DFT results

With r2SCAN meta-GGA, we obtain for the 193Ir Mössbauer spectrum of tetragonal IrFeTi₄ [#123] an isomer shift (IS) at the Ir site relative to Ir metal of 1.49 mm/s.

With r2SCAN meta-GGA, we obtain for tetragonal Zn₄Cu₃Ti [#123] a magnetization M of 0.00 μB/atom.

With r²SCAN+rVV10, we obtain for tetragonal BiY₂Sb [#141] a density of states at the Fermi energy including spin-orbit interaction of 0.14 per eV per atom.

Calculations on rhombohedral AlAg₂KF₆ [#148] with r2SCAN meta-GGA yield an average QTAIM atomic volume of K of 17.9 Å3, an average QTAIM atomic volume of Ag of 20.6 Å3, an average QTAIM atomic volume of Al of 3.0 Å3 and an average QTAIM atomic volume of F of 13.5 Å3.